We ran WC on V2Pd8NiRu in C2/m (+0.8% uniaxial strain along [010]) and found that its density of states within about 0.4 eV of the Fermi level is 1.121 states/eV per atom.
We ran HSEsol on MgCdPt2In2 in P-4m2 (-2% biaxial strain in the (001) plane) and found that its volume is 20.8 Å³ per atom.
When Rh2WMg in #123 (+4.5% biaxial strain in the (100) plane) is calculated with r2SCAN meta-GGA, the density of states within about 0.2 eV of the Fermi level is 0.659 states/eV per atom and the mean in-plane stress, positive in tension is 12.26 GPa.
When CoPt2Ni in #123 is calculated with r2SCAN meta-GGA, the density is 15.83 g/cm³, the mean distance to the nearest neighbour is 2.638 Å, the mean distance from Ni to its 12 nearest neighbours is 2.662 Å and the mean distance from Pt to its 12 nearest neighbours is 2.662 Å.
We ran PET-OMat-S (machine-learned potential) on SnNi2Au in #123 and found that its formation energy is -0.11 eV per atom.
We ran vdW-DF2 on ordered Mg0.75Zn0.25Se in #38 and found that its mean electron effective mass is 0.15 electron masses.
When Ga3AlMg2O8 in #8 is calculated with r2SCAN meta-GGA, the mean electron effective mass is 0.32 electron masses.
We ran r2SCAN meta-GGA on Ga2MgSiAs4 in #121 (remark: doubtful) and found that its mean electronic relative permittivity is 10.33, its mean lattice thermal conductivity at 300 K is 21.85 W/(m K), its lattice thermal conductivity across the c axis at 300 K is 21.86 W/(m K), its lattice thermal conductivity along the c axis at 300 K is 21.84 W/(m K), its mean lattice thermal conductivity at 300 K with a single isotope of each element is 22.13 W/(m K) and its long-wavelength refractive index (mean over directions) is 3.215.
When AlPtRuTi in #99 is calculated with PET-OMAD-S (machine-learned potential), the volume is 14.2 Å³ per atom.
When Hf5Pt3 in P-4m2 (+3% uniaxial strain along [001], other dimensions held) is calculated with PET-MAD-S 1.6 (machine-learned potential), the energy relative to the unstrained cell is 14.28 meV/atom and the uniaxial stress, positive in tension is 7.952 GPa.
When Sn3S2Se4 in #156 (+0.5% uniaxial strain along [0001]) is calculated with rVV10, the calculated smallest direct gap is 0.595 eV.
When Al4As2PSb in #82 is calculated with PET-OMAD-S+D3(BJ) (machine-learned potential), the bulk modulus is 71 GPa.
We ran r2SCAN meta-GGA on LiSeSbS in #6 (+1.5% shear strain between [001] and [010]) and found that its energy relative to the unstrained cell is 0.270 meV/atom and its shear stress is 0.193 GPa.
When GaZrSc2 in #25 is calculated with HISS, the calculated band gap is 0.00 eV.
We ran PET-OMAD-S (machine-learned potential) on Al4NP2As in Amm2 and found that its elastic Debye temperature is 480.8 K.
When Al2La2S in #12 is calculated with HSE06 hybrid DFT, the calculated band gap is 0.00 eV.
When AgGaSnS4 in I-4 is calculated with PET-OMAD-S (machine-learned potential), the volume is 23.3 Å³ per atom.
We ran HSE06 hybrid DFT on kesterite SnZnAgCuS4 and found that its volume is 21.7 Å³ per atom.
When arsenic(V) sulfide in #43 is calculated with SCAN+rVV10, the formation energy is -0.14 eV per atom. In experiments on As2S5 (amorphous), the formation enthalpy is -146 kJ/mol, or -0.216 eV/atom (298.15 K).
When AgCo2Sc in #123 is calculated with WC, the density of states within about 0.2 eV of the Fermi level is 1.000 states/eV per atom, the mean Fermi velocity is 2.227 10⁵ m/s, the spin polarisation near the Fermi level is -86.08 % and the largest spin moment on one atom is 1.013 μB.
When C2BiO3 in #12 is calculated with HSE06+D3 (remark: doubtful: two programs disagree under rVV10), the lowest optical phonon at the zone centre (negative if imaginary) is 71.37 cm⁻¹.
When AlGaAsSb in #156 (at 8 GPa) is calculated with PET-OMAD-S (machine-learned potential), the volume is 22.9 Å³ per atom.
We ran PET-OMAD-S (machine-learned potential) on ordered In0.5Ga0.5P in #156 and found that its mean lattice thermal conductivity at 300 K is 37.41 W/(m K), its lattice thermal conductivity across the c axis at 300 K is 39.76 W/(m K), its lattice thermal conductivity along the c axis at 300 K is 32.71 W/(m K) and its mean lattice thermal conductivity at 300 K with a single isotope of each element is 38.39 W/(m K).
We ran r2SCAN meta-GGA on GaHg2CsSe4 in #23 (remark: without LO-TO splitting) and found that its highest zone-center phonon frequency is 246 cm⁻¹.
When Ge2As2S2Te3 in R3m is calculated with OFR2, the calculated band gap is 0.36 eV.
When VGeO4 in #82 (-3% uniaxial strain along [001], other dimensions held) is calculated with MS-PBEl, the net magnetic moment is 0.17 μB per atom.
When Zn2Pt2Ba in #139 (at 1 GPa) is calculated with DFT (PBEsol), the calculated band gap is 0.00 eV.
We ran DFT-LDA on Mg3SSe2 in #71 (at 10 GPa) and found that its calculated band gap is 2.02 eV.
We ran DFT (PBEsol) on CaPbTi2O6 in Pmm2 (remark: doubtful: two programs disagree under PBEsol) and found that its bulk modulus is 72 GPa.
When Ag2CdPbO4 in I-42m is calculated with DFT (PBEsol), the density of states within about 0.4 eV of the Fermi level is 0.436 states/eV per atom.
When double perovskite barium zinc tungstate (+2.4% biaxial strain in the (110) plane) is calculated with HSE06+BSE, the binding energy of the lowest direct exciton is 0.906 eV and the refractive index at 589 nm with excitons is 2.281.
We ran DFT (PBEsol) on Sr2OS in #166 (remark: without LO-TO splitting) and found that its highest zone-center phonon frequency is 320 cm⁻¹.